First-principles data

formula	space group	theory	density of states within about 0.4 eV of the Fermi energy [states/eV per atom]
HfMo₂PtS₈	C2/m	LDA (VWN)	0.507